Simulation summary

Within RPBE on rescaled r²SCAN geometries, the substitutional-interstitial Mn-N pair (Mn on the Ir site) in iridium [#225] (supercell size: 108 sites) (remark: not checked against measurements; the functionals find different magnetic states) is found to have an E_bind for the most energetically favourable geometry found (positive if bound) of 0.609 eV. A C atom (bonded to 3 H and C; 2.2 Å above the adsorbate-free surface's top heavy atom) of intact adsorbed iPrOH on surface of dried amorphous SiO2, with exposed Si atoms under strain and 1.4 free OH per square nanometre (surface concentration Γ = 0.69 nm⁻²) was studied in PBEsol ΔSCF on r²SCAN+rVV10 geometries (remark: not checked against measurements; one small patch, and a learned potential made the glass; the surface is metastable, as it has a lower form; at best metastable, as a reacted form is lower), where its C 1s chemical shift with respect to C bonded to 3 H and C in isopropyl alcohol vapor, averaged over 2 atoms equals 1.25 eV. Within optB88-vdW//rev-vdW-DF2, RuO4 adsorbed on the Ru/Si-terminated (110) facet of RuSi with CsCl-type structure at an Si precoverage of 14.4 per nm² (supercell area of 0.97 nm²) (remark: the same calculation in rev-vdW-DF2 missed its lab check on clean surfaces; the surface itself rearranges; the layer rearranges into a higher form than its reference, and a lower one may exist; it may split as it lands) is found to have an E_ads (negative if bound) of -8.21 eV and an adsorption energy difference from the bare surface (positive if weaker) of -2.96 eV. Within HSE06, polar orthorhombic (Pca21) HfO2 with La on 6.25% of the cation sites and H on 3.12% of the anion sites (zero stress, single Hf30La2O62H2 SQS, single domain, axis 1 ∥ long axis, axis 3 ∥ P (fluorite reference)) (remark: not checked against measurements) is found to have a piezoelectric coefficient d33 of -1.9 pm/V, a piezoelectric coefficient d31 of -4.5 pm/V, a piezoelectric coefficient d32 of -1.4 pm/V, a piezoelectric coefficient d15 of -4.3 pm/V, a piezoelectric coefficient d24 of 4.7 pm/V and an effective d33,f of a film clamped by its substrate, along c of -3.53 pm/V. the aqueous cleavage of the Nb-O bond of NbO(OH)2-ONbO(OH)2 (a cluster model of Nb2O5) by OH⁻ (3 further explicit waters, etchant at 1 mol/L, hydrolysis) was studied in ωB97M-V/SMD//B3LYP-D4 (remark: this method missed its lab check; in ωB97M-V/SMD it lies below a neighboring minimum, so is no barrier from that side; includes the metal's uptake of water; the metal may hold too few waters; forms with a further bridge, which can be much lower, were left out), where its transition-state Gibbs energy with respect to the separated reactants (Nb–O scission, 25 °C) equals -58.0 kJ/mol. one Si atom on free-standing monolayer 1H-MoS2 lacking two S atoms, one from each face and as near each other as possible was studied in transition-state theory on RPBE-D3(0) on r²SCAN+rVV10 geometries (remark: not checked against measurements; bonds of the sheet break open; only between two bound sites, not for getting free; assumes that the spin changes freely; rough, by a factor of ten or more; no tunnelling), where its decadic logarithm of the rate coefficient in s⁻¹ for surmounting the through-sheet barrier from the landing site at 25 °C equals -31.9 and its decadic logarithm of the rate coefficient in s⁻¹ for surmounting the through-sheet barrier from the landing site at 400 °C equals -7.0. Within r2SCAN, polar orthorhombic (Pca21) Hf0.5Zr0.5O2 ((101) film at +1% biaxial strain, one quasi-random Hf16Zr16O64 cell, uniform polarization reversal with oxygen crossing the cation planes, through Pbcm) (remark: the same calculation in r2SCAN+rVV10 missed its lab check; real films switch at far lower fields) is found to have an intrinsic switching field from the maximum slope of the energy path, forward of 17.6 MV/cm and a backward-switching intrinsic E_c, from the steepest gradient of the energy–polarization path of 17.5 MV/cm. the aqueous cleavage of the Si-O bond of Si(CH3)2(OH)-OSi(OH)3 (a cluster model of a low-k organosilicate) by HF with H3PO4 (3 further explicit waters, etchant at 1 mol/L, its parts already together, an alternative to the lowest path found, associative path) was studied in ωB97M-V/SMD//B3LYP-D4 (remark: this method missed its lab check), where its ΔG‡ at 25 °C (maximum rise in G from the reactants or any prior minimum) equals 82.6 kJ/mol. Within DD-PBE0 on HSE06 geometries, the La(Zr)–La(Hf) center in ordered Hf0.5Zr0.5O2 [#7] (polar orthorhombic phase, Hf and Zr in alternate (001) planes, charge -1, spin 1/2, about C1 symmetry, nucleus: O with 2 Hf at 2.14 to 2.21 Å, 1 O at 2.26 Å and 1 Zr at 2.26 Å, with the most spin) (remark: this charge is never the stable one; the defect's images may have set the spin's place) is found to have a Fermi contact hyperfine coupling a_iso of ¹⁷O of -54.9 MHz, a uniaxial hyperfine constant b of the oxygen-17 nucleus (A∥ = a + 2b) of -86.3 MHz, a ¹⁷O quadrupole coupling constant of -8.14 MHz and an atomic spin population (Voronoi partitioning) of 0.540 electrons. Within ωB97M-V/SMD//B3LYP-D4, Si–Ge bond scission in SiH3-GeH3, a molecular model of SiGe, via acidic hydrolysis with H3O⁺ in water (with 3 extra water molecules treated explicitly, 1 mol L⁻¹ etchant, direct pathway involving no adduct) (remark: this method missed its lab check; probably too high, as the hydronium must stay beside the bond; ωB97M-V's barriers for Ge and SiGe are far above those from measured etch rates) is found to have a ΔG‡ at 25 °C (maximum rise in G from the reactants or any prior minimum) of 158.7 kJ/mol, a log₁₀(k_TST/s⁻¹) per bond (25 °C, [etchant] = 1 M) of -15.0 and a log10 of the dilute-limit bimolecular TST rate constant per bond in M⁻¹ s⁻¹ at 25 °C of -15.0. Within r²SCAN+rVV10, the Ba_Pb defect at a head-to-tail 90° (101) domain wall in tetragonal PbTiO3 (q = 0, defect site (0, 0, 0) in the nonpolar parent cell, 89 Å² of wall per defect) (remark: not checked against measurements; a lower bound) is found to have an overall migration barrier of the domain wall past the defect in the easier direction of 0.124 eV, an overall DW propagation barrier across the defect site (harder direction) of 0.124 eV and a total barrier to moving the same area of domain wall with no defect present of 0.043 eV. Within r²SCAN+rVV10, a free-standing (100) slab of polar orthorhombic (Pca21) ZrO2 with 6 cation layers (polarization axis c, 1×2 in-plane supercell, no surface passivation, 2 Zr replaced by Al plus 1 O vacancy per 51 Å², substitution in the cation layer nearest the surface) (remark: not checked against measurements) is found to have a layer-resolved mean bond-vector change on doping, cation layer 1 from the dopant side of 0.68 Å, a layer-resolved mean bond-vector change on doping, cation layer 2 from the dopant side of 0.18 Å, a layer-resolved mean bond-vector change on doping, cation layer 3 from the dopant side of 0.06 Å, a layer-resolved mean bond-vector change on doping, cation layer 4 from the dopant side of 0.02 Å, a layer-resolved mean bond-vector change on doping, cation layer 5 from the dopant side of 0.01 Å and a layer-resolved mean bond-vector change on doping, cation layer 6 from the dopant side of 0.01 Å.